Calculated properties

formula	space group	functional	result
C26H20Mn2N4O12P2	P-1	r²SCAN+rVV10	linear pressure coefficient of Eg -127 meV/GPa; computed band gap volume deformation potential 2.06 eV; computed derivative of the smallest direct gap with respect to ln V 1.94 eV; logarithmic volume derivative of the magnetic moment -0.01; bulk modulus of elasticity 16.2 GPa
Mg2Ni3As	P63/mmc	r2SCAN	optical reflectivity R at 450 nm 49 %; optical reflectivity R at 550 nm 51 %; optical reflectivity R at 633 nm 51 %; optical reflectivity R at 650 nm 51 %
Mg2ZnMoO6	R3	r2SCAN	B/G 1.53; longitudinal wave speed cL 5.90 km/s; transverse acoustic velocity 3.49 km/s; average sound velocity 3.86 km/s; characteristic Debye temperature Θ 519 K; minimal lattice thermal conductivity (k_min) 1.5 W/mK
Ag5Ge2O6	P-31m	r2SCAN	imaginary dielectric function ε2 (interband only) at 3 eV 3.4; imaginary dielectric function ε2 (interband only) at 5 eV 4.1
KSn2P2	R-3m	r²SCAN+rVV10	intraband plasma frequency 2.23 eV; Fermi-surface rms average of vF 4.11 ×10⁵ m/s; figure of merit ρ0λ 44.2 ×10⁻¹⁶ Ω m²; lowest Drude plasma frequency 1.15 eV; largest principal value of ωp 2.60 eV; best-axis ρλ 33.6 ×10⁻¹⁶ Ω m²
La2IrZn2	C2/m	r2SCAN	ε1 at 633 nm -1.7; absorptive part ε2 of the complex permittivity for 633 nm light 16
FeCoAlSi	F-43m	r2SCAN	optical reflectivity R at 450 nm 42 %; optical reflectivity R at 550 nm 48 %; optical reflectivity R at 633 nm 49 %; optical reflectivity R at 650 nm 48 %
HfGe	P63/mmc	r2SCAN	intraband plasma frequency 2.77 eV; Fermi-surface rms average of vF 6.95 ×10⁵ m/s; figure of merit ρ0λ 46.2 ×10⁻¹⁶ Ω m²; lowest Drude plasma frequency 2.52 eV; largest principal value of ωp 3.23 eV; best-axis ρλ 36.1 ×10⁻¹⁶ Ω m²